Computed values

Task: estimate the r2SCAN+rVV10 with HSE06 band edges result for Ni on Al's site in AgHg2AlTe4 (space group I-42m).
Answer: number of singly occupied orbitals in the +1 charge state 0.00, number of singly occupied orbitals in the 0 charge state 3 and number of singly occupied orbitals in the -1 charge state 2

Q: What does r2SCAN with HSE06 band edges give for a P dopant on a N site in calcium nitride (space group R-3c)?
A: The number of singly occupied orbitals in the +1 charge state is 1 and the number of singly occupied orbitals in the 0 charge state is 0.00.